First-principles data

* reduced-density amorphous InGaZnO4 (ρ = 5.53 g cm⁻³), O atom (bonded to 1 In, 2 Ga and 1 Zn; 3.34 Å from the defect) at interstitial H (charge +1; as a hydroxyl; nearest metals Ga at 2.3 Å, Zn at 2.6 Å, Zn at 2.7 Å, Ga at 2.9 Å and In at 3.1 Å): r2SCAN (remark: such values missed their lab check; a learned potential made the glass) C_Q (e²qQ/h) of ¹⁷O 2.91 MHz, quadrupole asymmetry parameter η 0.75